DFT results

Q: What does r²SCAN+rVV10 give for Ca/Si co-doped zinc-blende GaN (4.17% Ca and 4.17% Si, as fractions of cation sites) (zero stress, one Ga44Ca2Si2N48 special quasirandom structure (SQS)) (remark: not checked against measurements)?
A: The lattice constant a is 4.505 Å.